Simulation summary

Q: What does vdW-DF2 give for Pb substituting for Tl (site 2 of 2) in AuTlSb in Pna21 (1 in 8)?
A: The energy of substitution is 0.32 eV.

Task: estimate the r²SCAN-L result for a scandium-for-tantalum substitution in θ-tantalum nitride (1 in 18) (remark: doubtful: it includes the strain energy of another functional's geometry).
Answer: energy of substitution 0.08 eV

Task: estimate the r²SCAN result for a cadmium-for-magnesium substitution in magnesium aluminate in Cmcm (1 in 6).
Answer: energy of substitution 4.17 eV

Task: estimate the SevenNet-0 (machine-learned potential) result for Mn substituting for Si (next to 3 Ge and 1 Si) in SiGe in Cm (1 in 18).
Answer: energy of substitution 1.52 eV

Task: estimate the DFT-LDA result for a barium-for-rubidium substitution in Cs₃RbBr₄ in I4/mmm (1 in 5) (remark: doubtful: it includes the strain energy of another functional's geometry).
Answer: energy of substitution 0.58 eV

Task: estimate the GGA-PBEsol result for Sb substituting for Hg in Hg2Zn5Se7 in Imm2 (1 in 4).
Answer: energy of substitution 1.71 eV

Q: What does r²SCAN+D3(BJ) give for a phosphorus-for-tellurium substitution (site 6 of 7) in Zr₃TiSeTe₇ in P3m1 (1 in 21)?
A: The energy of substitution is 0.77 eV.

Q: What does HSE give for N substituting for O (3-fold site) in M-type GdTaO4 in C2/c (1 in 16)?
A: The energy of substitution is 5.52 eV.